Calculated properties

a-Se-Ge-Ga (25 at.% Ge and 12 at.% Ga, balance Se) by r²SCAN+rVV10 (remark: a learned potential made the glass) => harmonic heat capacity (100 K) 0.219 J/(g K), harmonic heat capacity (150 K) 0.265 J/(g K), harmonic heat capacity (200 K) 0.289 J/(g K), harmonic heat capacity (250 K) 0.301 J/(g K), harmonic heat capacity (300 K) 0.308 J/(g K), harmonic heat capacity (400 K) 0.316 J/(g K)
amorphous hafnium barium aluminum oxide (Ba/(Hf+Ba+Al) = 0.18, Al/(Hf+Ba+Al) = 0.16) by r²SCAN+rVV10 (remark: a learned potential made the glass) => harmonic heat capacity (500 K) 0.350 J/(g K), harmonic heat capacity (600 K) 0.361 J/(g K)
amorphous C38Si24B20N18 at 3.048 g/cm³ by r²SCAN+rVV10 (remark: a learned potential made the glass) => harmonic heat capacity (100 K) 0.135 J/(g K), harmonic heat capacity (150 K) 0.293 J/(g K), harmonic heat capacity (200 K) 0.458 J/(g K), harmonic heat capacity (250 K) 0.614 J/(g K), harmonic heat capacity (300 K) 0.752 J/(g K), harmonic heat capacity (400 K) 0.971 J/(g K)
amorphous titanium tantalum oxide (Ta/(Ti+Ta) = 0.28) by r²SCAN+rVV10 (remark: a learned potential made the glass) => harmonic heat capacity (100 K) 0.181 J/(g K), harmonic heat capacity (150 K) 0.285 J/(g K), harmonic heat capacity (200 K) 0.368 J/(g K), harmonic heat capacity (250 K) 0.431 J/(g K), harmonic heat capacity (300 K) 0.478 J/(g K), harmonic heat capacity (400 K) 0.540 J/(g K)
a-AlMgON (30.4 at.% Al, 14.3 at.% Mg, 45.9 at.% O and 9.4 at.% N) by r²SCAN+rVV10 (remark: a learned potential made the glass) => harmonic heat capacity (100 K) 0.243 J/(g K), harmonic heat capacity (150 K) 0.425 J/(g K), harmonic heat capacity (200 K) 0.584 J/(g K), harmonic heat capacity (250 K) 0.713 J/(g K), harmonic heat capacity (300 K) 0.814 J/(g K), harmonic heat capacity (400 K) 0.951 J/(g K)
W-Si metallic glass (35 at.% Si, balance W) by DFT-r2SCAN (remark: a learned potential made the glass) => harmonic heat capacity (500 K) 0.186 J/(g K), harmonic heat capacity (600 K) 0.188 J/(g K)
a-SiB0.515 (2.258 g/cm3) by r²SCAN+rVV10 (remark: a learned potential made the glass) => harmonic heat capacity (100 K) 0.289 J/(g K), harmonic heat capacity (150 K) 0.479 J/(g K), harmonic heat capacity (200 K) 0.627 J/(g K), harmonic heat capacity (250 K) 0.738 J/(g K), harmonic heat capacity (300 K) 0.819 J/(g K), harmonic heat capacity (400 K) 0.924 J/(g K)
amorphous Sb22Ge20Se31Te27 by r²SCAN+rVV10 (remark: a learned potential made the glass) => harmonic heat capacity (500 K) 0.246 J/(g K), harmonic heat capacity (600 K) 0.247 J/(g K)